DFT results

| Formula | System | Functional | Remark | ²⁹Si isotropic hf coupling (Axx + Ayy + Azz)/3 [MHz] | Anisotropic HF interaction constant b for ²⁹Si (defined by A∥ = a + 2b) [MHz] |
|---|---|---|---|---|---|
| 4H-carborundum | vanadium dopant on a Si site adjacent to an interstitial H atom, 4H polytype, charge 0, spin 1, on the quasi-cubic site of Si, about Cs symmetry, nucleus: Si with 4 C at 1.84 to 1.90 Å, 3.15 Å from the atom with the most spin, mean of 2 alike | PBEsol on HSE06 geometries | the isotropic part lacks core polarization | -7.43 | -0.54 |